DFT-r2SCAN predicts that tetragonal V$_{2}$AmYO$_{8}$ in I$\bar{4}$m2 has a magnetization M of 0.00 μB per atom. r2SCAN+U predicts that monoclinic ordered Sr$_{0.5}$Ca$_{0.5}$NpO$_{4}$ in C2/m has a magnetization M of 0.00 μB per atom. DFT-r2SCAN predicts that Ac5NpN6 in C2/m has a magnetization M of 0.25 μB per atom. r2SCAN+rVV10 predicts that monoclinic UInCsTe$_{3}$ in P2$_{1}$/m has a magnetization M of 0.42 μB per atom. r2SCAN+rVV10 gives monoclinic U$_{2}$CeRb$_{3}$Se$_{6}$ in C2/m a magnetization M of 0.58 μB per atom. DFT-r2SCAN predicts that tetragonal Mn$_{2}$YP$_{2}$ in I4/mmm has a magnetization M of 0.00 μB per atom. r2SCAN+rVV10 gives triclinic FeC$_{6}$H$_{2}$O$_{4}$N$_{2}$·2H$_{2}$O in P$\bar{1}$ a magnetization M of 0.00 μB per atom. DFT-r2SCAN predicts that orthorhombic CoTa in Pnma has a magnetization M of 0.00 μB per atom.